Calculated properties

## Ca1 F8 Hf1 Li2 [I-4]
r²SCAN results
optical dielectric constant: 2.24
min. optical phonon freq.: 120 1/cm
frequency of the highest optical mode at the Γ point (LO–TO splitting included): 602 1/cm
Li vibrational wavenumber (in phase with its own images): 415 1/cm

## Na2ZnGeO4 [Pc]
HSE results
theoretical minimum direct band gap: 4.65 eV

## chalcopyrite AgAlTe2
DD-RSH-CAM with spin-orbit coupling results
theoretical energy by which the lowest direct gap exceeds the band gap with the DD-RSH-CAM functional: 0.00 eV

## Ca6 N2 Se1 Si1 [Cmmm]
HSE results
volume per atom: 21.7 A^3/atom

## half-Heusler ZrPdBi
GGA-PBE results
volume per atom: 23.4 A^3/atom

## Cl2 Cs1 N3 Sr1 [Pm]
r2SCAN+rVV10 results
highest zone-centre vibrational wavenumber excluding the longitudinal-optical (LO) shift: 2133 1/cm
dominant Raman peak position (120–400 cm⁻¹ window): 223 1/cm
Raman efficiency of the most intense line between 120 and 400 cm⁻¹: 45.1 10⁻⁹ per cm and steradian
total Raman scattering efficiency in the 120–400 cm⁻¹ range (excluding LO modes): 90.9 10⁻⁹ per cm and steradian
peak area of the strongest Raman mode in the 120–400 cm⁻¹ region normalized to the area of the entire spectrum: 11 %

## matlockite-type BaIF [P4/nmm]
r²SCAN results
optical dielectric constant: 3.47
min. optical phonon freq.: 65 1/cm
phonon ω_max: 304 1/cm

## Pd3 Y4 [I-43d]
a learned potential, quasi-harmonic to first order, on a structure that the potential relaxed and DFT didn't results
direction-averaged linear CTE at room temperature (MLIP): 11.2 10⁻⁶/K
linear thermal expansivity α averaged over 300–1000 K with a machine-learned force field: 11.4 10⁻⁶/K
thermodynamic Grüneisen parameter at room temperature computed with a machine-learned interatomic potential: 1.49
α_V K_T (300 K, ML potential): 2.55 MPa/K
linear thermal expansion coefficient along the a axis at room temperature from a machine-learning potential: 11.2 10⁻⁶/K
linear thermal expansivity parallel to b at room temperature (machine-learned force field): 11.2 10⁻⁶/K